{"formula": "GdTi2O5", "sg": "Pbam", "xc": "r2SCAN+U", "elastic constant (C44) [GPa]": 80.9, "elastic constant (C55) [GPa]": 79.2, "elastic constant (C66) [GPa]": 70.9}
{"formula": "Fe3Ir8", "sg": "C2/m", "xc": "DFT (r2SCAN)", "elastic constant (C44) [GPa]": 207, "elastic constant (C55) [GPa]": 157, "elastic constant (C66) [GPa]": 204, "elastic constant (C15) [GPa]": -32.5, "elastic constant (C25) [GPa]": -13.7, "elastic constant (C35) [GPa]": 45.2}